Relaxed structures from a DFT study of cleavage through a sheet of Fe on Al sites in the (10-10) plane of AlN (P63mc); wurtzite structure, 1.62 Fe per nm² or 1 per 4 primitive cells of the plane, neutral cell, cut between atomic planes 1.79 Å apart, with Al and N outermost on both sides

They can include metastable forms, forms that only their symmetry keeps from distorting, and reference structures, such as a clean host or a free molecule. Many lattices were held, and may come from another functional. Learned potentials proposed many of the starting structures, and made any amorphous part.

A slab (31 Al, 1 Fe and 32 N atoms, net moment 3 μB), relaxed in r2SCAN with the first 16 atoms held:
64
Lattice="6.2097 -4.9754 0 6.2097 4.9754 0 0 0 21.5" pbc="T T F"
N 6.209 -4.375 9.835
Al 3.104 -2.476 9.835
Al 6.209 -2.476 9.835
Al 9.314 -2.476 9.835
N 3.104 0.6 9.835
N 6.209 0.6 9.835
N 9.314 0.6 9.835
Al 6.209 2.499 9.835
Al 6.209 -4.964 11.628
N 3.104 -1.887 11.628
N 6.209 -1.887 11.628
N 9.314 -1.887 11.628
Al 3.104 0.011 11.628
Al 6.209 0.011 11.628
Al 9.314 0.011 11.628
N 6.209 3.088 11.628
N 3.104 -2.381 6.313
N 6.209 -2.381 6.312
N 9.314 -2.381 6.313
N 6.209 2.594 6.312
Al 6.209 -4.109 6.569
Al 3.104 0.866 6.57
Al 6.209 0.866 6.569
Al 9.314 0.866 6.57
Al 4.657 -1.79 7.029
Al 7.762 -1.79 7.029
Al 4.657 3.185 7.029
Al 7.761 3.185 7.029
N 1.552 0.102 7.106
N 4.657 0.102 7.106
N 7.761 0.102 7.106
N 10.866 0.102 7.106
N 4.657 -1.899 8.986
N 7.762 -1.899 8.986
Al 1.552 -0.028 9.019
Al 4.656 -0.029 9.019
Al 7.762 -0.029 9.019
Al 10.866 -0.028 9.019
N 4.657 3.077 8.987
N 7.761 3.077 8.987
Al 4.664 -2.498 12.497
Al 7.754 -2.498 12.497
N 1.554 0.588 12.499
N 4.654 0.602 12.51
N 7.764 0.602 12.51
N 10.864 0.588 12.499
Al 4.654 2.494 12.486
Al 7.764 2.494 12.486
N 4.559 -1.878 14.299
N 7.859 -1.878 14.299
Al 4.635 0.014 14.375
Al 7.783 0.014 14.375
Al 1.57 0.08 14.358
Al 10.849 0.08 14.358
N 4.692 3.14 14.353
N 7.726 3.14 14.353
Al 6.209 2.314 14.943
Fe 6.209 -2.449 14.976
Al 3.148 2.375 14.997
Al 9.27 2.375 14.997
N 6.209 -4.198 15.081
N 6.209 0.561 15.124
N 3.111 0.621 15.164
N 9.307 0.621 15.164

A slab (31 Al, 1 Fe and 32 N atoms, net moment 5 μB), relaxed in r2SCAN with the first 16 atoms held:
64
Lattice="6.2097 -4.9754 0 6.2097 4.9754 0 0 0 21.5" pbc="T T F"
N 6.209 -4.375 9.835
Al 3.104 -2.476 9.835
Al 6.209 -2.476 9.835
Al 9.314 -2.476 9.835
N 3.104 0.6 9.835
N 6.209 0.6 9.835
N 9.314 0.6 9.835
Al 6.209 2.499 9.835
Al 6.209 -4.964 11.628
N 3.104 -1.887 11.628
N 6.209 -1.887 11.628
N 9.314 -1.887 11.628
Al 3.104 0.011 11.628
Al 6.209 0.011 11.628
Al 9.314 0.011 11.628
N 6.209 3.088 11.628
N 3.104 -2.384 6.318
N 6.209 -2.384 6.318
N 9.314 -2.384 6.318
N 6.209 2.591 6.318
Al 6.209 -4.112 6.571
Al 3.104 0.863 6.572
Al 6.209 0.863 6.572
Al 9.314 0.864 6.571
Al 4.657 -1.791 7.033
Al 7.762 -1.792 7.032
Al 4.657 3.184 7.032
Al 7.761 3.184 7.032
N 1.551 0.099 7.106
N 4.657 0.1 7.108
N 7.762 0.099 7.106
N 10.866 0.1 7.106
N 4.657 -1.897 8.992
N 7.761 -1.896 8.991
Al 1.552 -0.025 9.02
Al 4.657 -0.026 9.023
Al 7.761 -0.025 9.02
Al 10.866 -0.026 9.02
N 4.657 3.079 8.991
N 7.762 3.079 8.991
Al 4.657 -2.505 12.442
Al 7.764 -2.512 12.442
N 4.657 0.594 12.44
Al 7.759 2.463 12.442
N 1.555 0.589 12.485
N 7.759 0.589 12.485
N 10.866 0.598 12.472
Al 4.657 2.46 12.451
N 4.657 2.665 14.347
N 4.657 -2.372 14.357
N 7.772 -2.377 14.356
Al 1.55 0.711 14.443
Al 7.764 0.711 14.443
Al 10.866 0.707 14.427
N 7.751 2.598 14.356
Fe 4.657 0.687 14.505
Al 3.099 -1.64 14.918
Al 6.215 -1.64 14.918
Al 9.308 -1.585 14.896
Al 6.215 3.39 14.896
N 6.207 -4.834 15.164
N 3.05 0.081 15.248
N 6.264 0.081 15.248
N 9.316 0.142 15.164

A slab (31 Al, 1 Fe and 32 N atoms, net moment 5 μB), relaxed in r2SCAN with the first 16 atoms held:
64
Lattice="6.2097 -4.9754 0 6.2097 4.9754 0 0 0 21.5" pbc="T T F"
N 6.209 -4.375 9.835
Al 3.104 -2.476 9.835
Al 6.209 -2.476 9.835
Al 9.314 -2.476 9.835
N 3.104 0.6 9.835
N 6.209 0.6 9.835
N 9.314 0.6 9.835
Al 6.209 2.499 9.835
Al 6.209 -4.964 11.628
N 3.104 -1.887 11.628
N 6.209 -1.887 11.628
N 9.314 -1.887 11.628
Al 3.104 0.011 11.628
Al 6.209 0.011 11.628
Al 9.314 0.011 11.628
N 6.209 3.088 11.628
N 3.104 -2.382 6.312
N 6.209 -2.381 6.312
N 9.314 -2.382 6.312
N 6.209 2.594 6.311
Al 6.209 -4.109 6.57
Al 3.104 0.866 6.57
Al 6.209 0.866 6.57
Al 9.314 0.866 6.57
Al 4.657 -1.791 7.029
Al 7.761 -1.791 7.029
Al 4.657 3.185 7.029
Al 7.761 3.185 7.029
N 1.552 0.102 7.105
N 4.657 0.102 7.106
N 7.761 0.102 7.106
N 10.866 0.102 7.105
N 4.657 -1.899 8.986
N 7.761 -1.899 8.986
Al 1.552 -0.028 9.019
Al 4.657 -0.029 9.02
Al 7.761 -0.029 9.02
Al 10.866 -0.028 9.019
N 4.657 3.077 8.986
N 7.761 3.077 8.986
Al 4.666 -2.49 12.496
Al 7.752 -2.49 12.496
N 1.55 0.594 12.507
N 4.656 0.599 12.505
N 7.762 0.599 12.505
N 10.868 0.594 12.507
Al 4.656 2.486 12.476
Al 7.763 2.486 12.476
N 4.618 -1.858 14.301
N 7.8 -1.858 14.301
N 4.668 3.118 14.32
N 7.75 3.118 14.32
Al 1.569 0.044 14.366
Al 4.654 0.027 14.38
Al 7.764 0.027 14.38
Al 10.849 0.044 14.366
Al 3.118 2.369 14.946
Al 6.209 2.356 14.945
Al 9.3 2.369 14.946
N 6.209 -4.341 15.132
N 6.209 0.606 15.149
Fe 6.209 -2.528 15.184
N 3.107 0.62 15.157
N 9.312 0.62 15.157

A periodic cell of the crystal with a sheet of the guest (31 Al, 1 Fe and 32 N atoms, net moment 5 μB), relaxed in r2SCAN with its height free:
64
Lattice="6.2097 -4.9754 0 6.2097 4.9754 0 0 0 10.7783" pbc="T T T"
Al 6.211 -4.972 0.903
N 3.106 -1.886 0.892
N 9.317 -1.886 0.892
Al 3.106 0.012 0.892
Al 6.211 0.025 0.899
Al 9.317 0.012 0.892
N 6.211 3.081 0.897
N 6.211 -1.865 0.958
Al 4.651 -2.478 1.802
Al 7.772 -2.478 1.802
N 1.554 0.599 1.794
N 4.654 0.604 1.794
N 7.768 0.604 1.794
N 10.869 0.599 1.794
Al 4.658 2.5 1.794
Al 7.765 2.5 1.794
N 4.654 -1.888 3.594
N 7.769 -1.888 3.594
Al 1.554 0.012 3.589
Al 4.658 0.01 3.587
Al 7.764 0.01 3.587
Al 10.868 0.012 3.589
N 4.66 3.089 3.586
N 7.762 3.089 3.586
N 6.211 -4.374 4.486
Al 3.102 -2.477 4.485
Al 6.211 -2.475 4.485
Al 9.321 -2.477 4.485
N 3.107 0.601 4.485
N 6.211 0.599 4.484
N 9.316 0.601 4.485
Al 6.211 2.499 4.484
Al 6.211 -4.963 6.281
N 3.102 -1.887 6.273
N 6.211 -1.888 6.28
N 9.321 -1.887 6.273
Al 3.108 0.011 6.278
Al 6.211 0.012 6.279
Al 9.314 0.011 6.278
N 6.211 3.089 6.278
Al 4.653 -2.478 7.166
Al 7.769 -2.478 7.166
N 1.556 0.598 7.179
N 4.659 0.604 7.175
N 7.763 0.604 7.175
N 10.867 0.598 7.179
Al 4.659 2.501 7.176
Al 7.763 2.501 7.176
N 4.604 -1.864 8.941
N 7.818 -1.864 8.941
Al 1.563 0.002 8.97
Al 4.656 0.025 8.971
Al 7.767 0.025 8.971
Al 10.859 0.002 8.97
N 4.662 3.08 8.972
N 7.761 3.08 8.972
N 6.211 -4.437 9.875
Al 3.098 -2.477 9.877
Fe 6.211 -2.469 9.876
Al 9.324 -2.477 9.877
N 3.104 0.603 9.878
N 6.211 0.6 9.876
N 9.318 0.603 9.878
Al 6.211 2.505 9.876
